Simulation summary

β-Al0.25In0.25Ga1.5O3/β-Al0.25In0.5Ga1.25O3, (010) orientation, at the in-plane lattice constant of β-Al0.25In0.25Ga1.5O3 by a dielectric-dependent hybrid + SOC => conduction band step from β-Al0.25In0.25Ga1.5O3 to β-Al0.25In0.5Ga1.25O3 -0.263 eV, theoretical bandgap of β-Al0.25In0.25Ga1.5O3 4.94 eV, theoretical bandgap of β-Al0.25In0.5Ga1.25O3 4.57 eV
Pm-3m TlCl(100) on P63mc ZnO(11-20) by r2SCAN+rVV10 with HSE06 band edges => valence band step from ZnO to TlCl 1.20 eV, conduction band step from ZnO to TlCl 0.948 eV
Fd-3m MgAl2O4(111) on Pbam Ca2SnO4(010) by r2SCAN+rVV10 with HSE06 band edges => valence band step from Ca2SnO4 to MgAl2O4 -1.10 eV, conduction band step from Ca2SnO4 to MgAl2O4 1.70 eV
two-layer CuSe2Br slab by r2SCAN+rVV10 (remark: this method failed a lab check: normal stiffness) => interfacial normal stiffness 48.8 GPa/nm
BaxPb1−xHfO3 (x = 0.5)/SrxPb1−xHfO3 (x = 0.5), (001) orientation, at the in-plane lattice constant of Sr0.5Pb0.5HfO3 by a dielectric-dependent hybrid + SOC => valence band step from Sr0.5Pb0.5HfO3 to Ba0.5Pb0.5HfO3 -0.285 eV, theoretical bandgap of Ba0.5Pb0.5HfO3 4.37 eV, theoretical bandgap of Sr0.5Pb0.5HfO3 4.27 eV
YOI on SnS2 by r2SCAN+rVV10 with HSE06 band edges (remark: this method failed a lab check: barrier for holes) => valence band step from YOI to SnS2 -0.525 eV
sodium cyanate (NaOCN) (Cm, #8), non-spin-polarized by r2SCAN meta-GGA => E_form -1.04 eV atom⁻¹
P-3m1 Ag2F(10-10) on Fm-3m CaSe(100) by r2SCAN+rVV10 => shortest interatomic distance across the interface 2.19 Å, interface dipole 0.785 eV
Imma SiB3(010) on R-3m RbHoO2(0001) by r2SCAN+rVV10 with HSE06 band edges (remark: 4f levels left out) => valence band step from RbHoO2 to SiB3 -1.01 eV, conduction band step from RbHoO2 to SiB3 -3.89 eV
ScAs (100)/Zr2Ni (101) interface, coincidence cell 3 by r2SCAN+rVV10 => work of interfacial separation 2.07 J/m2, shortest interatomic distance across the interface 2.36 Å, work function difference (ScAs minus Zr2Ni) 0.707 eV
Ta4AlC3 (0001)/La2Si2O7 (011) interface by r2SCAN+rVV10 => shortest interatomic distance across the interface 2.23 Å, interface dipole 2.87 eV
ZrS2 (0001) grown on Si (100), coincidence cell 2 by r2SCAN+rVV10 with HSE06 band edges => valence band step from Si to ZrS2 -0.937 eV, conduction band step from Si to ZrS2 -0.382 eV